First-principles data

When the reaction SiC* → C* + Si* on Al-terminated γ-TiAl(110) is calculated with rev-vdW-DF2 (remark: not checked against measurements), the reaction energy relative to isolated adsorbed species, without coadsorbate interactions is 0.55 eV.
We ran r2SCAN+rVV10 on the etch step *AlH2 + *H → AlH3(g) (the Al is an adatom, and takes H from the terrace) on Al(111) with 8.2×10¹⁴ H/cm² on its terrace (1.10 nm² cell) (remark: not checked against measurements) and found that its reaction energy including product desorption is 0.69 eV, its energy of reaction to the adsorbed products, desorption energy not included is -0.07 eV, its desorption energy of the gaseous reaction product is 0.77 eV, its reaction energy, final state the adsorbed product in its most stable form found is -0.62 eV and its desorption energy of the gas-phase product from its most stable adsorbed configuration found is 1.32 eV.
We ran HSE06-D3(BJ)//r2SCAN+rVV10 on the reaction O-H* + Ru(tmm)(CO)3 → O-Ru(CO)3(tmm·H)* (Ru(tmm)(CO)3 = tricarbonyl(trimethylenemethane)ruthenium) on OH-terminated amorphous TiO2 (4.1 OH nm⁻²) (1.46 nm² cell) (remark: not checked against measurements; one patch of a glass that a learned potential made) and found that its ΔEr for forming the adsorbed products from the non-interacting reactants is -1.27 eV.
We ran rev-vdW-DF2 on the reaction CH2CHC* → CHCHC* + H* on N-terminated ε-TaN(10-11) (remark: not checked against measurements) and found that its reaction energy relative to isolated adsorbed species, without coadsorbate interactions is -0.25 eV.
We ran optB88-vdW//rev-vdW-DF2 on the surface reaction CF2O_ads → CFO_ads + F_ads on single-crystal W(110) (remark: not checked against measurements) and found that its reaction energy relative to isolated adsorbed species, without coadsorbate interactions is -1.92 eV.
We ran RPBE//rev-vdW-DF2 on splitting of chemisorbed Ru(CH2CHCH2) into a ruthenium adatom and adsorbed CH2CHCH2 on Ru(0001) (remark: this method puts whole depositions too far uphill) and found that its reaction energy relative to isolated adsorbed species, without coadsorbate interactions is 0.54 eV.
We ran RPBE//r2SCAN+rVV10 on the reaction P (second layer) + Ge (top layer) → P (top layer) + Ge (second layer) (direct exchange between the top two layers; the two bonded atoms swap places directly, with no adatom or vacancy to help) on bare Ge(001)-2×1 surface (2.56 nm² cell) (remark: not checked against measurements) and found that its energy change of the reaction is -0.17 eV and its E_rxn to the product, at the best site located is -0.21 eV.
We ran rev-vdW-DF2 on the elementary step SiCl2N(CH3)2* → SiClN(CH3)2* + Cl* on the Ni-terminated (100) surface of δ-Ni2Si (axes b < a < c) (remark: not checked against measurements) and found that its reaction energy relative to isolated adsorbed species, without coadsorbate interactions is -0.21 eV.
When CH2CCH2_ad → CH2CCH_ad + H_ad on RhSi(011) (MnP-type, Si-terminated, axes b < a < c) is calculated with r2SCAN+rVV10//rev-vdW-DF2 (remark: not checked against measurements), the reaction energy relative to isolated adsorbed species, without coadsorbate interactions is 0.33 eV.
When the reaction Si-Si + HF → Si-F + H-Si of one molecule with one Si-Si bond in amorphous Si:H at 10 at.% H concentration (cell composition H12Si108) (at one 2.49 Å bond picked for a low transition state, with the attacked Si bonded to 4 Si, and the leaving Si to 4 Si at angles of 82°, 111° and 132° to the bond) is calculated with PBE0-D3(BJ) on r2SCAN+rVV10 geometries (remark: the same calculation in r2SCAN+rVV10 missed its lab check on reaction energies; a learned potential made the glass; some cells of the glass have a lower form), the product-state energy with the free molecule plus empty glass as the zero of energy (negative = more stable) is -1.59 eV.
When the reaction MoO2Cl2 → MoO2Cl* + Cl* at a full inhibitor layer of (dimethylamino)trimethylsilane (bound by SiMe3(NMe2) → SiC5H14N* + ½ H2; 2.0 per nm²), less one molecule per cell, on clean Mo(110) (1.54 nm² cell) is calculated with optB88-vdW//r2SCAN+rVV10 (remark: not checked against measurements), the ΔEr for forming the adsorbed products from the non-interacting reactants is -4.96 eV.
We ran optB88-vdW//r2SCAN+rVV10 on the reaction Hhfac → hfac* + H* (by O-H scission; Hhfac = hexafluoroacetylacetone (enol)) on OH-terminated amorphous Al2O3 (7.2 OH nm⁻²) (1.11 nm² cell) (remark: not checked against measurements; one patch of a glass that a learned potential made; the path is probably at a poor site; the slab has a lower form) and found that its ΔEr for forming the adsorbed products from the non-interacting reactants is -1.02 eV.
When the reaction [C4H7O2]* + HfCp(NMe2)3 → NMe2* + [C4H7O2]Hf(C5H5)(NMe2)2 (HfCp(NMe2)3 = (cyclopentadienyl)tris(dimethylamido)hafnium) at a full inhibitor layer of butanoic acid (bound by nPrCOOH + OH* → C4H7O2* + H2O; 3.4 per nm²), less one molecule per cell, on OH-terminated amorphous SiO2 (4.1 OH nm⁻²) (1.45 nm² cell) is calculated with optB88-vdW//r2SCAN+rVV10 (remark: not checked against measurements; one patch of a glass that a learned potential made; the by-product is still bonded; the slab has a lower form), the energy of the intermediate complex still containing the by-product with respect to the isolated reactants is -0.08 eV.
We ran HSE06-D3(BJ)//r2SCAN+rVV10 on the reaction [C4H8O]H* + Hf(NMe2)4 → [C4H8O]Hf(NMe2)3* + HNMe2 (Hf(NMe2)4 = tetrakis(dimethylamido)hafnium) at a full inhibitor layer of butanal (bound by butanal + H* → C4H9O*; 3.0 per nm²) on hydroxylated monoclinic ZrO2(-111), with 4.5 bridging OH per nm² (1.33 nm² cell) (remark: not checked against measurements) and found that its ΔEr for forming the adsorbed products from the non-interacting reactants is -1.16 eV and its reaction energy from the separated reactants to the separated products is -0.52 eV.
We ran r2SCAN+rVV10//rev-vdW-DF2 on the elementary step SiHBr2* + * → SiHBr* + Br* on TaSi2(10-12) with Si termination (remark: not checked against measurements; the surface itself rearranges) and found that its reaction energy relative to isolated adsorbed species, without coadsorbate interactions is -0.81 eV.
We ran rev-vdW-DF2 on the reaction (Cp)* → cyclo[CCHCHCHCH]* + H* on Al-terminated θ-CuAl2(001) (remark: not checked against measurements) and found that its reaction energy relative to isolated adsorbed species, without coadsorbate interactions is 0.01 eV.
We ran optB88-vdW//rev-vdW-DF2 on the reaction Ni(tmeda)* + O* → Ni(CH3N(CH3)CH2CHN(CH3)CH3)* + OH* on Ni(111) (tmeda: tetramethylethylenediamine) (remark: this method puts whole depositions too far uphill) and found that its reaction energy relative to isolated adsorbed species, without coadsorbate interactions is 0.70 eV.
When the reaction Cl* + Si2H6 → SiH3* + SiH3Cl on 2×1-reconstructed Si(100) with both atoms of each dimer terminated by one Cl apiece (1.18 nm² cell) is calculated with optB88-vdW//r2SCAN+rVV10 (remark: not checked against measurements; the gaseous product is hardly bound there), the ΔEr for forming the adsorbed products from the non-interacting reactants is -0.25 eV.
We ran rev-vdW-DF2 on MoI4(a) + Si(a) → MoI3(a) + SiI(a) on Mo5Si3(110) (Si-terminated) (remark: this method puts whole depositions too far uphill) and found that its reaction energy relative to isolated adsorbed species, without coadsorbate interactions is -1.96 eV.
We ran RPBE//rev-vdW-DF2 on C5H6(ad) → C5H5(ad) + H(ad) on Mo3Si(110) (Si-terminated) (remark: not checked against measurements) and found that its reaction energy relative to isolated adsorbed species, without coadsorbate interactions is 0.26 eV.
We ran r2SCAN+rVV10 on the reaction [C2F3O2]* + HfCp(NMe2)3 → NMe2* + [C2F3O2]Hf(C5H5)(NMe2)2 (HfCp(NMe2)3 = (cyclopentadienyl)tris(dimethylamido)hafnium) at a full inhibitor layer of CF3COOH (bound by CF3COOH + NH2* → C2O2F3* + NH3; 3.4 per nm²), less one molecule per cell, on amorphous Si3N4 with 4.3 NH2 and 4.3 NH per 100 Å² of surface (1.16 nm² cell) (remark: not checked against measurements; its edge-sharing tetrahedra may be unusually reactive; one patch of a glass that a learned potential made; the slab has a lower form) and found that its ΔEr for forming the adsorbed products from the non-interacting reactants is -1.41 eV and its reaction energy from the separated reactants to the separated products is -0.65 eV.
We ran rev-vdW-DF2//r2SCAN+rVV10 on the reaction PH3(g) → PH2* + H* (dissociative adsorption) at the two atoms of one dimer (bare Si and bare Si) on clean Si(001)-(2×1) surface with a nearby As atom in the nearest equivalent top site without a bond to the reaction site (2.36 nm² cell) (remark: not checked against measurements) and found that its ΔE_rxn from the separated reactants to the product is -2.20 eV.
When bond scission in SiHI3* yielding SiI3* + H* on Si-terminated TiSi(210) (axes chosen so that b < c < a) is calculated with RPBE//rev-vdW-DF2 (remark: not checked against measurements; an adsorbate has partly split), the reaction energy relative to isolated adsorbed species, without coadsorbate interactions is -0.37 eV.
When CH2NH* dissociation to CH2N* and H* on the Mo/N termination of β-Mo2N(001) is calculated with r2SCAN+rVV10//rev-vdW-DF2 (remark: not checked against measurements), the reaction energy relative to isolated adsorbed species, without coadsorbate interactions is 0.04 eV.